Calculated properties

IrPt$_{2}$Zn (space group Cmmm, No. 65) by r2SCAN => unit-cell parameter a 5.559 Å, unit-cell edge length b 7.633 Å, unit-cell edge length c 2.744 Å
cubic V$_{4}$GaSe$_{8}$, Fe$_{\mathrm{V}}$ defect, with 6.25% iron by PBEsol => unit-cell parameter a 10.01 Å, mean dopant-site bond length (CN = 9) 2.588 Å, relative change in mean atomic volume -1.070 %
GaAlBSb3 (space group Cm) by r2SCAN => unit-cell parameter a 7.161 Å, unit-cell edge length b 12.41 Å, unit-cell edge length c 7.211 Å, ρ 5.195 g cm⁻³, mean nearest-neighbour (NN) spacing 2.441 Å, angle between the a and c axes of the conventional cell 109.4 deg
Sn$_{2}$Ge$_{9}$Si (space group P3m1, No. 156), Ga$_{\mathrm{Sn}}$ defect (site 1 of 2), substituted fraction x = 1/8 by r2SCAN => unit-cell parameter a 4.086 Å, unit-cell edge length c 20.10 Å, mean dopant-site bond length (CN = 4) 2.438 Å, relative change in mean atomic volume -1.509 %
BeZn$_{3}$Te$_{4}$ (space group I-42m, No. 121), I$_{\mathrm{Te}}$ defect, substituted fraction x = 1/16 by r2SCAN => unit-cell parameter a 6.048 Å, unit-cell edge length c 11.97 Å, mean dopant-site bond length (CN = 4) 2.808 Å, relative change in mean atomic volume 1.471 %
fergusonite LaNbO$_{4}$, Ru$_{\mathrm{Nb}}$ defect, substituted fraction x = 1/4 by r2SCAN => unit-cell parameter a 7.278 Å, unit-cell edge length b 11.53 Å, unit-cell edge length c 5.160 Å, mean dopant-site bond length (CN = 4) 1.856 Å, relative change in mean atomic volume -1.205 %
YCu$_{2}$O$_{4}$ (space group I4$_{1}$/a, No. 88), Zr$_{\mathrm{Y}}$ defect, substituted fraction x = 1/4 by PBEsol => unit-cell parameter a 5.567 Å, unit-cell edge length c 9.506 Å, mean dopant-site bond length (CN = 8) 2.226 Å, relative change in mean atomic volume -1.666 %
stannite Cu$_{2}$CdSiTe$_{4}$ (space group I-42m, No. 121), Co$_{\mathrm{Cd}}$ defect, substituted fraction x = 1/4 by r2SCAN => unit-cell parameter a 6.093 Å, unit-cell edge length c 11.85 Å, mean dopant-site bond length (CN = 4) 2.644 Å, relative change in mean atomic volume -1.811 %
CaTiF6 (space group R-3), V substituting for Ti, 1 in 4 by PBEsol => unit-cell parameter a 5.777 Å, unit-cell edge length c 14.25 Å, mean dopant-site bond length (CN = 6) 1.848 Å, relative change in mean atomic volume -0.256 %
SrSnF$_{6}$ (space group R-3, No. 148) by r2SCAN => unit-cell parameter a 6.150 Å, unit-cell edge length c 15.17 Å
Pd2GeO6, sheet by HSE06 => unit-cell parameter a 2.960 Å, unit-cell edge length b 15.44 Å, height difference Δz between the highest and lowest atoms 1.939 Å
Ag$_{6}$SnSb (space group P4/mmm, No. 123) by r2SCAN => unit-cell parameter a 4.240 Å, unit-cell edge length c 8.507 Å
SrCa$_{11}$ (space group P4/mmm, No. 123) by r2SCAN => unit-cell parameter a 5.648 Å, unit-cell edge length c 16.67 Å
zircon-type LuVO$_{4}$ (space group I4$_{1}$/amd, No. 141), Au$_{\mathrm{V}}$ defect, substituted fraction x = 1/8 by HSE06 => unit-cell parameter a 7.026 Å, unit-cell edge length c 6.309 Å, mean dopant-site bond length (CN = 4) 1.890 Å, relative change in mean atomic volume 1.298 %
CaScAu4Al2 (space group R-3m) by r2SCAN => unit-cell parameter a 4.520 Å, unit-cell edge length c 26.10 Å
Ti$_{2}$TaGe$_{2}$ (space group P4/mbm, No. 127) by r2SCAN => unit-cell parameter a 6.799 Å, unit-cell edge length c 3.464 Å, ρ 8.752 g cm⁻³, mean nearest-neighbour (NN) spacing 2.572 Å, separation of the closest pair of atoms 2.524 Å